DFT results

Within PBE, the neutral point defect V_O (next to 3 Sn) in SnGeO4 [Pmn2_1] (24-site supercell) is found to have an average outward displacement of the defect's nearest neighbors of -0.014 Å and a largest displacement of a host atom of 0.143 Å.
Within PBE, the neutral point defect V_N (site 3 of 6) in GaIn5N6 [P3m1] (36-site supercell) is found to have an average outward displacement of the defect's nearest neighbors of -0.066 Å and a largest displacement of a host atom of 0.091 Å.